Compound	Symmetry	System	Method	Result
Zr-Co-Ga compound Zr3Co2Ga3	P-62m	[1-100], [0001] shear strain component = +6.75%	r²SCAN	average nearest-neighbor distance ⟨d_NN⟩ 2.600 Å; shortest Co–neighbor distance in the first coordination shell 2.545 Å; longest center-to-vertex distance in the Co coordination polyhedron 2.713 Å
InSbSeTe2	C2	on the lattice of BiSbSeTe2	GGA-PBEsol	average nearest-neighbor distance ⟨d_NN⟩ 2.797 Å; average distance from the In site to its 4 nearest neighbors 2.880 Å
cesium potassium indium fluoride (Cs2KInF6)	Fm-3m	fixed Cs2KNiF6 cell	r²SCAN	average nearest-neighbor distance ⟨d_NN⟩ 2.308 Å; average distance from the In site to its 6 nearest neighbors 2.052 Å
Ga3AlAs3Sb	R3m	(0001) biaxial strain, ε_∥ = +2.4%, ε_⊥ = 0	HSE	average nearest-neighbor distance ⟨d_NN⟩ 2.503 Å; shortest Al–neighbor distance in the first coordination shell 2.537 Å; longest center-to-vertex distance in the Al coordination polyhedron 2.684 Å